The (110) surface of thortveitite-type magnesium diarsenate (thickness t = 15.3 Å) was studied in revTPSS (remark: doubtful: the cells may differ in a second way, such as a distortion that only some of them made, so their differences needn't come from the stated change), where its ionization energy equals 7.7 eV.
Within WC, the (11-20) surface of Zn2AsBr (space group R3m) (10.1 Å film) is found to have an ionization energy of 5.0 eV.
Within HSE06+D3(BJ)-ATM, the (100) surface of Ruddlesden–Popper LiLaTiO4 (thickness t = 5.6 Å) is found to have an ionization energy of 5.4 eV.
A nanosheet of TiSSe (space group R3m) (number of layers: 2) was studied in LDA (remark: doubtful), where its ionization energy equals 6.4 eV.
Within PBEsol, a nanosheet of CdTiBr6 is found to have an ionization energy of 7.0 eV.
The (100) surface of ferroelectric orthorhombic zirconium oxide (thickness t = 10.6 Å) was studied in r2SCAN, where its ionization energy equals 7.4 eV.
The (11-20) surface of Ga2AlP2As (space group P3m1) (thickness t = 3.9 Å) was studied in PBEsol, where its ionization energy equals 5.6 eV.
Within PBEsol, a (101) slab of bismuth oxytelluride (Bi2O2Te) (film thickness ~8 Å, plane indexed on the ordered lattice, Sb replacing the outermost Bi atoms) is found to have an ionization energy of 4.8 eV.
The (110) surface of chalcopyrite cadmium tin diphosphide (thickness t = 8.3 Å) was studied in PBEsol, where its ionization energy equals 5.2 eV.
Within PBE+D3(BJ), a nanosheet of ordered In0.75Ga0.25Se (space group Pm) (number of layers: 2) (remark: doubtful) is found to have an ionization energy of 5.7 eV.
A nanosheet of Cd2AsPSe6 (space group R3) (1 ML) was studied in LDA (remark: doubtful), where its ionization energy equals 6.0 eV.
The (001) surface of pyrite FeS2 (space group Pa-3) (10.7 Å film) was studied in PBEsol (remark: doubtful), where its ionization energy equals 5.0 eV.